{"compound": "tetragonal Ti₆CuZn", "space_group": "No. 123", "system": "neutral antisite titanium on the copper sublattice, 32-atom simulation cell", "method": "DFT (r2SCAN)", "mean outward shift of the defect site's first shell of neighbours [Å]": 0.013, "largest shift of a host atom [Å]": 0.049}
{"compound": "orthorhombic Au₁₄CuGe", "space_group": "No. 38", "system": "neutral gold-site vacancy (site 4 of 7), 32-atom simulation cell", "method": "DFT (r2SCAN)", "mean outward shift of the defect site's first shell of neighbours [Å]": -0.078, "largest shift of a host atom [Å]": 0.224}
{"compound": "Ga3AlP4", "space_group": "I212121", "system": "neutral Ga-on-Al antisite, 32-atom cell", "method": "DFT (r2SCAN)", "mean outward shift of the defect site's first shell of neighbours [Å]": -0.002, "largest shift of a host atom [Å]": 0.004}
{"compound": "tetragonal Y₄ZnSe₃", "space_group": "No. 139", "system": "neutral selenium-site vacancy (site 1 of 2), 32-atom simulation cell", "method": "DFT (r2SCAN)", "mean outward shift of the defect site's first shell of neighbours [Å]": -0.012, "largest shift of a host atom [Å]": 0.082}
{"compound": "hexagonal W₃Cr₂N₅", "space_group": "No. 187", "system": "neutral nitrogen-site vacancy (next to 6 W), 40-atom simulation cell", "method": "DFT (r2SCAN)", "mean outward shift of the defect site's first shell of neighbours [Å]": -0.041, "largest shift of a host atom [Å]": 0.098}
{"compound": "tetragonal La₂Pt₃InGe₄", "space_group": "No. 115", "system": "neutral antisite lanthanum on the platinum sublattice (4-fold site), 30-atom simulation cell", "method": "DFT (r2SCAN)", "mean outward shift of the defect site's first shell of neighbours [Å]": 0.213, "largest shift of a host atom [Å]": 0.234}
{"compound": "cristobalite-type PNO", "space_group": "No. 24", "system": "neutral phosphorus-site vacancy, 48-atom simulation cell", "method": "hybrid DFT (HSE06)", "mean outward shift of the defect site's first shell of neighbours [Å]": -0.179, "largest shift of a host atom [Å]": 0.916}
{"compound": "braggite (PdPt₃S₄)", "system": "neutral platinum-site vacancy (site 1 of 2), 32-atom simulation cell", "method": "DFT (r2SCAN)", "mean outward shift of the defect site's first shell of neighbours [Å]": 0.008, "largest shift of a host atom [Å]": 0.049}